Simulation summary

crystal  space group  case  functional  magnetic moment [μ_B/atom]
O4TiV  I-4m2, No. 119  +1.5% equibiaxial strain in (110)  DFT-PBE  0.17